Calculated properties

- isolated Ru adatom on Cu(100) whose top layer contains Sn at a fraction of 1/4: r²SCAN+rVV10 (remark: a lower site may have been missed; the adatom is metastable, as it's lower once it enters or rearranges the surface; the adatom is partly embedded, or the surface buckles under it; the added element's arrangement is assumed) minimum adatom–Cu distance in the ground-state adsorption geometry 2.40 Å, perpendicular height over the clean surface's highest atom, in the most favorable site 1.15 Å, q$_{Bader}$ at the most stable adsorption site -0.07 e, magnitude of the adatom's Hirshfeld magnetic moment (spin only) at the lowest-energy site 2.05 μ_B